formula	space group	system	method	result
FeCo2Ni	I-4m2, #119	-1.6% isotropic strain within the (001) plane	LDA	orbital moment of the most magnetic element 0.053 μB; energy relative to the unstrained cell 4.935 meV/atom; mean in-plane stress, positive in tension -5.027 GPa
MnRu2Li	R-3m, #166	-	PBEsol+DMFT	largest lasting moment of a d shell in the paramagnet 1.422 μB; largest instantaneous moment of a d shell 2.425 μB; mass enhancement of the quasiparticles 2.190